First-principles data

Compound & Symmetry & System & Functional & Remark & Result \\
\hline
(0001) face of ruthenium with 25% of its hcp hollows filled by oxygen in a 2×2 superstructure & - & surface Ru atom (bonded to 9 Ru, and to 2 C of the adsorbate; 1.1 Å below the adsorbate-free surface's top heavy atom; one of 2 alike) beside the adsorbed product of the step RuCp2 → Ru(C5H5)* + C5H5*, at a coverage of 0.99/nm² & r²SCAN on r²SCAN+rVV10 geometries & the product may have lower forms & Bader charge on Ru in the ground state 0.09 e; Q$_{Bader}$ of Ru (final state, incl. core-hole charge) -0.21 e \\
interstitial Ru in a-SiCN:H with 39 at.% H & - & charge state +2, averaged over the lowest-energy site in each cell & r²SCAN & the glass is a bond-switching model & net atomic charge of Ru from Bader analysis 0.38 e; net spin moment 0 μ_B \\
clean RuAl(110) & - & surface Ru atom (bonded to 6 Al and 4 Ru, and to Cl of the adsorbate; 0.1 Å above the adsorbate-free surface's top heavy atom; one of 4 alike) beside intact adsorbed ZrCl4, at a coverage of 1.00/nm² & r²SCAN on r²SCAN+rVV10 geometries & - & Bader charge on Ru in the ground state -1.52 e; Q$_{Bader}$ of Ru (final state, incl. core-hole charge) -1.39 e; spread of the Ru 3d5/2 initial-state shifts across like atoms (highest minus lowest) 0.14 eV \\
lone ruthenium atom on a free-standing one-layer 1H-WSe$_{2}$ membrane with one missing Se atom in the top face & - & adsorption minimum, atom coming from beneath the sheet & r²SCAN+rVV10 & - & net atomic charge of Ru from Bader analysis 0.20 e; Hirshfeld atomic spin moment, Ru 1.42 μ_B; net spin moment 2 μ_B; distance of closest approach between Ru and Se atoms 2.35 Å; distance of closest approach between Ru and W atoms 2.70 Å \\
an extra Ru atom in amorphous Ta2O5 & - & charge +2, mean over cells' lowest sites & r²SCAN & a learned potential made the glass & net atomic charge of Ru from Bader analysis 1.23 e; net spin moment 0 μ_B \\
AlNTi$_{2}$ & No. 194 & Ru$_{\mathrm{i}}$ migration & r²SCAN & - & Bader charge on Ru at the saddle point -3.49 e; μ(Ru) at the transition state 0.0 μ_B; transition-state relaxation volume 13.9 Å3; nearest ruthenium-aluminum distance at the transition state 2.24 Å; nearest ruthenium-titanium distance at the transition state 2.52 Å \\
TaC & Fm-3m & interstitial Ru & r²SCAN & - & q$_{Bader}$(Ru) -0.05 e; Ru magnetic moment 0.0 μ_B; V$_{rel}$ 24.4 Å3; shortest ruthenium-carbon distance 1.99 Å; shortest ruthenium-tantalum distance 2.20 Å \\